Formula; Space group; Case; Method; μ(Pd) at the transition state [μ_B]; Relaxation volume at the saddle point [Å^3]; Shortest Pd-Ti interatomic distance at the saddle point [Å]; Shortest Pd-Al interatomic distance at the saddle point [Å]
Ti2AlN; P63/mmc; Pd migration by the vacancy mechanism, on Al's site, paired with a vacancy of Al; r²SCAN; 0; 2.5; 2.81; 2.81